At the HSE06 level, F_N near the Si3N4/GaN heterointerface on the polar faces (1.2 Å deep in GaN, interface 1, Ga-face (0001) GaN/Si3N4) (remark: one site in one model; shallow levels aren't counted) shows an equilibrium charge state with EF = E_VBM of GaN of 2 e and a stable charge q at the GaN conduction-band edge Fermi level position of 0.00 e. At the HISS level, interstitial H near SiO2 on polar GaN faces (1.8 Å into the amorphous SiO2 from interface 1, the Ga face, (0001), of GaN against SiO2, bonded to 1 O at charge +1, bonded to 1 Ga at charge -1) (remark: one site in one model; shallow levels aren't counted) shows an equilibrium charge state with EF = E_VBM of GaN of 1 e and a stable charge q at the GaN conduction-band edge Fermi level position of -1 e.